Sc on Al's site next to a vacancy of N in wurtzite AlN (P63mc) (charge -2, spin 1/2, about C1 symmetry, nucleus: Al with 4 N at 1.85 to 1.90 Å, 5.28 Å from the atom with the most spin) was studied in r²SCAN on HSE06 geometries, where its ²⁷Al quadrupolar coupling constant equals -3.47 MHz and its net unpaired spin inside the atomic Voronoi polyhedron equals 0.009 electrons.

F on O's site next to Mg on Al's site in θ-Al2O3 (C2/m) (charge +1, spin 1/2, on the O site with 3 Al at a mean 1.83 Å and the Al site with 6 O at a mean 1.93 Å, about C1 symmetry, nucleus: Al with 6 O at 1.87 to 1.98 Å, 1.98 Å from the atom with the most spin) was studied in HSE (remark: HSE06, which gave the structure, may spread the hole too far), where its ²⁷Al quadrupolar coupling constant equals 4.82 MHz, its asymmetry of the EFG tensor equals 0.22, its net unpaired spin inside the atomic Voronoi polyhedron equals -0.007 electrons, its s-orbital spin population in the atom's PAW sphere equals -0.002 electrons, its PAW-sphere p spin population of the atom equals -0.003 electrons and its d-orbital spin population in the atom's PAW sphere equals -0.002 electrons.